{"compound": "hexagonal LiSnN (lithium tin nitride)", "space_group": "P63mc", "method": "HSE06+D3", "heat of formation [eV/atom]": -0.28}
{"compound": "chalcopyrite copper gallium sulfide", "space_group": "I-42d", "method": "a search for surface states (r2SCAN)", "remark": "may differ on a face or cut of like energy", "calculated energy depth to which empty surface states extend into the bandgap [eV]": 0.00, "calculated band gap narrowing due to occupied surface states [eV]": 0.00, "calculated total extent of surface states into the band gap [eV]": 0.00}